Q: What does RPBE at r2SCAN's lattice give for Al on Si's site next to Ti on Hf's site in HfSiO4 (I41/amd) (charge -1, Cs symmetry)?
A: The average Al–O bond length over 4 bonds to the defect Al is 1.734 Å.

Q: What does r2SCAN give for Cu substituting for Zn neighboring Al substituting for Zn in zincite (ZnO) (charge state +1, Cs symmetry)?
A: The average Al–O bond length over 4 bonds to the defect Al is 1.789 Å and the net integrated spin magnetization is 1 Bohr magnetons.